At the ωB97M-V/SMD//B3LYP-D4 level, the transition state in the aqueous oxidation of the Ge-H bond of Ge(GeH3)3-H (a cluster model of germanium) by H2O2 with HCl (3 further explicit waters, etchant at 1 mol/L, its parts already together, one-step oxidation; at this point: Ge-O forms, H-O forms, Ge-H breaks and O-O breaks) shows a Wiberg bond index of the Ge–H bond to the leaving group of 0.73, an IAO partial charge of the central Ge of 0.07 e, an IAO partial charge of the leaving hydrogen atom of 0.00 e and a forming-bond Ge–O Wiberg index of 0.10.
At the ωB97M-V/SMD//B3LYP-D4 level, the transition state in the aqueous oxidation of the Ge-H bond of GeH3-H by H2O2 with NH3 (3 further explicit waters, etchant at 1 mol/L, its parts already together, one-step oxidation; at this point: Ge-O forms, H-O forms, Ge-H breaks, O-O breaks and H transfer) (remark: probably too high, as this functional overestimates saddles with a long O-O bond) shows a Wiberg bond index of the Ge–H bond to the leaving group of 0.59, an IAO partial charge of the central Ge of 0.43 e, an IAO partial charge of the leaving hydrogen atom of 0.07 e and a forming-bond Ge–O Wiberg index of 0.19.
According to ωB97M-V/SMD//B3LYP-D4, the transition state in the aqueous cleavage of the Ge-H bond of GeH3-H by HF2⁻ with NH4⁺ (3 further explicit waters, etchant at 1 mol/L, its parts already together, direct path with no adduct; at this point: Ge-F forms, Ge-H breaks and H transfer) has a Wiberg bond index of the Ge–H bond to the leaving group of 0.36, an IAO partial charge of the central Ge of 0.70 e, an IAO partial charge of the leaving hydrogen atom of -0.23 e and a forming-bond Ge–F Wiberg index of 0.36.